Simulation summary

Formula; Symmetry; Functional; Result
Ge3C; Imm2; vdW-DF-cx; density of states within about 0.2 eV of the Fermi energy 0.075 states/eV per atom
Fe6Cu3PdRu2; P4/mmm; PBEsol; "calculated density 9.719 g/cc; average nearest-neighbor distance 2.532 Å; cell length a 2.579 Å; c-axis length 21.43 Å; ⟨d⟩ from the Ru site to its 12 NNs 2.559 Å"